{"formula": "ordered Hg0.75Cd0.25S", "sg": "Pmn2_1, orthorhombic", "xc": "r2SCAN+rVV10 shifted to the HSE06 gap", "refractive index in the long-wavelength limit": 2.74, "high-frequency dielectric constant": 7.49, "refractive index at 589 nm": 2.69, "long-wavelength birefringence": 0.023, "optical birefringence at 589 nm": 0.026, "direct optical absorption onset E_onset at 1 μm⁻¹ [eV]": 0.91}